Computed values

DFT (PBE) run on CaCdIn10 (space group P6/mmm) finished: density = 5.986 g/cm³, mean distance to the nearest neighbour = 3.239 Å, lattice constant a = 6.258 Å, lattice constant c = 10.64 Å, mean distance from the In site to its first shell of neighbours = 3.187 Å